- Ca₃Al₃SbSi₂O₁₄ in No. 150: r2SCAN quadrupole coupling size (Al) 7.45 MHz, highest NQR line (Al) 2.22 MHz, field gradient Vzz (Sb) -3.83 ×10²¹ V/m², field gradient's asymmetry (Sb) 0.00, quadrupole coupling size (Sb) 50.3 MHz, highest NQR line (Sb) 15.1 MHz
- CaAl2Se4 in Cccm: r2SCAN+rVV10 quadrupole coupling size (Al) 3.36 MHz, highest NQR line (Al) 0.980 MHz
- Rb₂NiWS₄ in No. 70: r2SCAN+rVV10 quadrupole coupling size (Ni) 11.2 MHz, highest NQR line (Ni) 5.61 MHz, field gradient Vzz (W) -31.2 ×10²¹ V/m², field gradient's asymmetry (W) 0.13, field gradient Vzz (S) -3.01 ×10²¹ V/m², field gradient's asymmetry (S) 0.52